DFT results

With HSE06, we obtain for a Ru atom occupying a Zn lattice site in cubic ZnS a d_min(Ru–S), q = -1 of 2.39 angstrom and an off-center displacement of Ru (charge state -1) of 0.01 angstrom.